Computed values

When Ta substituting for Al (site 2 of 2) in D022 NbAl3 (space group I4/mmm) (1 in 27) is calculated with LDA (remark: doubtful: it includes the strain energy of another functional's geometry), the substitution energy E_sub is 2.10 eV.

When triclinic CaAsP2 (space group #2) is calculated with HSE06, the bulk modulus K is 52 GPa.

When 1T-hafnium ditelluride (space group #164) is calculated with rVV10, the DOS near E_F (about ±0.4 eV) is 0.258 states/eV per atom.

We ran WC on hexagonal YbCu2 (space group #194) (remark: doubtful: the average over energy may be far from the value at the Fermi level itself, and can even change the other way) and found that its DOS near E_F (about ±0.4 eV) is 2.970 states/eV per atom.

We ran r2SCAN on the neutral Al vacancy in orthorhombic manganese aluminum germanide (space group #62) (simulation box of 24 atoms) and found that its average outward breathing displacement of the defect's nearest neighbours is -0.170 Å and its displacement d_max of the most displaced host atom is 2.234 Å.

We ran HSE06 on the rhombohedral NaCd4As3 (11-20) surface (space group #166) (t_film = 4.4 Å) and found that its E_vac − E_CBM is 3.56 eV.

We ran PBEsol on orthorhombic FePd5Cu6 (space group #71) and found that its magnetic moment is 0.33 μB per atom.

When cubic CaMnF6 (space group #225) is calculated with MS-B86bl, the theoretical bandgap energy is 3.41 eV.

We ran PBEsol on the monoclinic Ga5P3As2 (100) surface (space group #5) (t_film = 13.1 Å) and found that its ionization energy is 4.95 eV.

We ran PBEsol on the rhombohedral V2CoNiSi2 (11-20) surface (space group #166) (t_film = 5.7 Å) and found that its DOS near E_F (about ±0.2 eV) is 0.788 states/eV per atom, its spin polarization around the Fermi energy is -18.66 % and its maximum atom-resolved spin moment is 1.590 μ_B.

We ran r2SCAN on the hexagonal Y3Ag3Si2Ge (10-10) surface (space group #189) (t_film = 6.0 Å) and found that its surface energy γ is 1.57 J/m^2.

We ran r2SCAN on the rhombohedral Ru2RhCoAl4 (11-20) surface (space group #160) (t_film = 4.2 Å) (remark: doubtful: it includes the strain energy of another functional's geometry) and found that its surface energy γ is 2.41 J/m^2.